First-principles data

- In impurity at the bcc-Mo Σ19(116)[1-10] STGB, area per solute atom of 0.61 nm²: RPBE (remark: only its sign in r2SCAN was checked against measurements) ΔW_sep per solute atom (Rice-Wang), as-cleaved solute site, negative for embrittlement -0.89 eV
- Sb substituting for Si at the coincidence interface of tetragonal MoSi2(110) with N-terminated WC-type TaN(0001), one solute atom per 0.71 nm², matched at 4:9 surface cells, rotated by 0.1°, TaN strained by 2.8% and 2.5%: r2SCAN meta-GGA (remark: this method missed its lab check; an idealized interface, with no sites tried inside the TaN; the host has moments that may be an artifact; the fracture surfaces are metastable) solute-induced change in the work of separation per solute atom in the Rice-Wang model, solute on the TaN side after fracture (negative = embrittling) -1.22 eV, change in work of separation per unit area, solute on the TaN fracture surface -0.28 J m-2